DFT results

compound, case, method, remark, "surface energy (mean of both faces, relative to the crystal and free HF and H2O at 0 K) [J m⁻²]", energy with respect to the bulk monoclinic (P21/c) phase and isolated HF and H2O molecules at 0 K [meV per cation], "ΔE_rxn per O exchanged for 2 F (clean-slab reference, HF consumed, H2O formed, negative if favored) [eV]", magnitude of the vacuum potential step across the slab [eV]
unsupported 8-cation-layer HfO2 (-101) slab cleaved from the monoclinic P21/c phase, with 2 × (O replaced by 2 F) on each face per 35 Å² cell, r2SCAN on r2SCAN+rVV10 geometries, not checked against measurements, -0.53, -143.8, -2.324, 0.00